Calculated properties

Within PET-OMAD-S (machine-learned potential), PbCdSSe in R3m is found to have a stiffness matrix element C44 of 30.07 GPa, a Hill-averaged Poisson ratio of 0.327, a polycrystalline longitudinal sound velocity of 3.566 km s⁻¹, a shear sound speed (polycrystalline) of 1.810 km s⁻¹ and a ΘD (elastic) of 209.8 K.